Computed values

compound	space group	case	functional	remark	result
CrPd14Te	P4/mmm, tetragonal	neutral missing palladium atom (site 2 of 5), 32-atom host supercell	r2SCAN meta-GGA	doubtful	cell spin magnetic moment 5.037 μB
ilmenite-type zinc metagermanate	R-3, rhombohedral	rhodium substituting for zinc, substitution level 1/8	r2SCAN meta-GGA	-	ΔE_sub 3.7 eV